We ran r2SCAN and r2SCAN+rVV10 on orthorhombic BiSbSe3 and found that its static relative permittivity is 73.3.

When Sn2HfBa3O9 (P-3m1) is calculated with r2SCAN, the optical dielectric constant is 4.24, the ε_ionic is 16.7, the optical refractive index is 2.06, the refractive index anisotropy (Δn) is 0.001, the reflectivity below the band gap is 0.120 and the clamped-ion polarisability is 26.5 Å³ per formula unit.